Br4Cu2KLi [No. 23], (001) facet, t_film = 8.3 Å; HSE06 hybrid DFT; calculated E_g: 3.85 eV
Ag2Ba4N, (010)-oriented film, ≈12-Å-thick layer, indices in the ordered crystal's lattice basis; HSE06 hybrid DFT; calculated E_g: 0.00 eV
Au2Ga2MgSr [No. 164], (10-10) facet, t_film = 7.7 Å; HSE06 hybrid DFT; calculated E_g: 0.00 eV
In2Al2GaAs4Sb [Imm2]; r2SCAN meta-GGA; calculated E_g: 0.94 eV
Mg6Pd2Zn [No. 164]; TM; calculated E_g: 0.00 eV
Ga2Mg4Sr [No. 65], (100) facet, t_film = 11.3 Å; HISS; calculated E_g: 0.00 eV
CoFeTe4 [No. 10], nanosheet, number of layers: 1; HSE12; calculated E_g: 0.00 eV
vacancy-ordered double perovskite rubidium hexabromostannate; HISS; calculated E_g: 3.06 eV
Pd2PtTi [No. 123]; HSE06 hybrid DFT; calculated E_g: 0.00 eV
Cu3In2Pd4 [No. 12], (010) facet, t_film = 6.0 Å; HISS; calculated E_g: 0.00 eV
GaNb4Sb2 [No. 140], (101) facet, t_film = 11.2 Å; HSE06 hybrid DFT; calculated E_g: 0.00 eV
BrF2KPb [No. 63], (110) facet, t_film = 10.8 Å; HSE06 hybrid DFT; calculated E_g: 4.98 eV
Se2SnTe4W2 [No. 1]; HSE06 hybrid DFT; calculated E_g: 0.00 eV
Co2ErGe2 [No. 139]; r2SCAN meta-GGA; calculated E_g: 0.00 eV
Ni2PdPtSi4 [No. 6]; DFT (PBEsol); calculated E_g: 0.00 eV
Ga2HgSe2 [No. 12], (010) facet, t_film = 9.3 Å; HSE06 hybrid DFT; calculated E_g: 1.35 eV